Calculated properties

Formula & Space group & Functional & Remark & Formation energy [eV per atom] \\
\hline
CoNiRuSi6 & I4mm & optB86b-vdW & doubtful: it includes the strain energy of another functional's geometry & -0.35 \\